DFT results

- Np2CaK3O9 (space group P3m1): r²SCAN+U shortest Np–O bond length 1.96 angstrom, shortest Ca–O bond length 2.29 angstrom, shortest K–O bond length 2.97 angstrom
- K2RbAsBr6 (space group R3): r²SCAN+rVV10 mh* (ab plane) 6.9 m_e, c-axis hole mass mh,c 5.7 m_e
- Cu3P4S3Br3 (space group Pnma): HSE computed smallest direct gap 2.71 eV, computed band gap including spin-orbit coupling 2.70 eV
- NiP2S6 (space group C2): r²SCAN+rVV10 shifted to the HSE06 gap n (λ = 589 nm, E nearly ⊥ bc) 2.34, n (E ∥ b, λ = 589 nm) 2.44, refractive index n for 589 nm light polarised at 4° to the c axis 2.49
- KBrF4 (space group I4/mcm): HSE computed Eg 5.11 eV
- Fe2CrTi3P6O24 (space group P1): r²SCAN+U principal component of the electric field gradient at the chromium site 0.94 ×10²¹ V/m², (Vxx − Vyy)/Vzz at the Cr site 0.40, magnitude of the Cr quadrupole coupling constant 3.40 MHz, highest NQR transition frequency for Cr 1.74 MHz
- Cu2Ba3O6 (space group I4/mmm): r²SCAN ΔHf -1.88 eV atom⁻¹
- MoTa2Ti (space group Immm): r²SCAN shortest Ta–Mo bond length 2.69 angstrom, shortest Ti–Mo bond length 2.82 angstrom